DFT results

According to DFT (r2SCAN), monoclinic HgPSb (Cm, #8) (+0.8% uniaxial strain parallel to [010]) has a calculated band gap of 0.0 eV.
According to r2SCAN+D3(BJ), orthorhombic Al$_5$Si (Cmmm, #65) has a calculated band gap of 0.0 eV.
At the hybrid DFT (HSE06) level, orthorhombic AgLiRh$_4$ (Pmmm, #47) (shear strain of +2.4% between the [010] and [001] directions) shows a calculated band gap of 0.0 eV.
At the DD-RSH-CAM level, tetragonal CaOS$_3$Sr$_3$ (P4/mmm, #123) shows a calculated band gap of 4.3 eV.
According to DFT-PBEsol, tetragonal Ge$_2$LaNiSi (I4mm, #107) has a calculated band gap of 0.0 eV.
According to DFT-PBEsol, tetragonal GeMnRb$_2$S$_4$ (I$\bar{4}$2m, #121) has a calculated band gap of 1.1 eV.
According to sX-LDA, tetragonal Hf$_2$MgZr (P4mm, #99) has a calculated band gap of 0.0 eV.
At the hybrid DFT (HSE06) level, CuInSiSe4 (I-4) shows a calculated band gap of 2.2 eV.
At the BEEF-vdW level, monoclinic AlO$_4$W (P2$_1$/c, #14) shows a calculated band gap of 0.0 eV.
According to hybrid DFT (HSE06), trigonal Cd$_3$SeTe$_5$Zn$_3$ (P3m1, #156) (+3% uniaxial strain parallel to [0001]) has a calculated band gap of 1.0 eV.
According to SCAN+rVV10, monoclinic Pb$_2$S$_3$Zn (C2/m, #12) has a calculated band gap of 0.8 eV.
According to GW (G0W0@r2SCAN), CdHg2ZnTe4 (Pmm2) has a calculated band gap of 0.7 eV.